Simulation summary

We ran r²SCAN on germanium impurity at the CSL Σ9 (114)[1$\bar{1}$0] symmetric tilt boundary in fcc rhodium (substituting for Rh on the boundary plane, one solute atom per 1.23 nm²) (remark: this method missed its lab check) and found that its segregation energy from a substitutional site in bulk Rh (negative if bound) is -0.26 eV.
We ran RPBE on Si at the Rh(111)/TiN(001) coincidence interface (one solute atom per 1.00 nm², matched at 16:11 surface cells, rotated by 4.3°, TiN strained by 2.4% and -0.8%) (remark: not checked against measurements; an idealized interface, with no sites tried inside the TiN) and found that its segregation energy from a substitutional site in bulk Rh (negative if bound) (most stable site) is -0.26 eV.
When Ag segregant at the coincidence interface between Rh(111) and β-Si$_{3}$N$_{4}$(0001) (substituting for Rh 3.3 Å from the interface plane, one solute atom per 1.56 nm², matched at 25:3 surface cells, rotated by 30°, Si3N4 strained by 2% and 2%) is calculated with r²SCAN (remark: not checked against measurements; an idealized interface, with no sites tried inside the Si3N4), the segregation energy from a substitutional site in bulk Rh (negative if bound) is -0.22 eV.
When Pt at the coincidence interface of Rh(111) with O-terminated α-quartz SiO2(0001) (substituting on the most compressed Rh site, one solute atom per 0.81 nm², matched at 13:4 surface cells, rotated by 13.9°, SiO2 strained by -1.5% and -1.5%) is calculated with r²SCAN (remark: not checked against measurements; an idealized interface, with no sites tried inside the SiO2), the segregation energy from a substitutional site in bulk Rh (negative if bound) is 0.44 eV.